First-principles data

- UNiO4 (Imma, orthorhombic): r2SCAN+U average nickel spin moment with its induced spin polarisation included 2 μ_B
- Al2CaAs2O7 (R32, rhombohedral): r2SCAN Al 3p orbital occupancy per atom 0.7, centre of gravity of the occupied Al 3p states with respect to the top of the valence band -3.70 eV, As 4s orbital occupancy per atom 1.3, centre of gravity of the occupied As 4s states with respect to the top of the valence band -6.63 eV, As 4p orbital occupancy per atom 1.7, centre of gravity of the occupied As 4p states with respect to the top of the valence band -3.64 eV
- Ti6In2P (P-62m): r2SCAN formation energy per atom -0.53 eV/atom
- Sn2Rh2Ba3 (Pbcm, orthorhombic): r2SCAN electronic density of states at the Fermi level N(EF) 0.56 per eV per atom